DFT results

With rev-vdW-DF2, we obtain for AuPS2 in Pm (+2% biaxial strain in the (100) plane) (remark: without LO-TO splitting) a top optical phonon of 552 cm-1.